First-principles data

## α-quartz SiO2(0001) with 9.7 geminal silanols per nm², gain peak (mostly the O-H stretch of hydrogen-bonded OH bonded to Si; the higher in wavenumber of 2 such) in the infrared difference spectrum (after less before, reacting groups only, field normal to the surface, 20 cm-1 line width) of the step O-H* + SiMe3(NMe2) → O-SiMe3* + HNMe2, 1.4 nm² cell
r2SCAN+rVV10 results
remark: not checked against measurements; the product may have lower forms
infrared intensity gained (per cell, as that of one line of the same height): 1.1 km/mol